We ran DFT-r2SCAN on an O atom (neighbours Ga at 1.86 Å (which has 4 O), Zn at 1.92 Å (4 O), In at 2.22 Å (4 O); 2.57 Å from the defect) at an O vacancy holding one H (charge 0; as H on metal; the missing O was bonded to 2 In and 2 Zn; nearest metals Zn at 1.7 Å, Zn at 1.7 Å, In at 2.7 Å, Ga at 3.0 Å and In at 3.2 Å) in a-InGaZnO4 (cooling rate 270 K/ps) (remark: not checked against measurements; a learned potential made the glass; the structure isn't a minimum in HSE06; it may ionize in a larger cell; this form is never the stable one in HSE06) and found that its oxygen-17 isotropic hyperfine coupling (HFC) is -55.6 MHz, its smallest-magnitude principal value of the ¹⁷O hyperfine tensor is -42.7 MHz, its principal ¹⁷O HFCC (middle in magnitude) is -42.8 MHz and its ¹⁷O hyperfine principal value (largest in magnitude) is -81.4 MHz.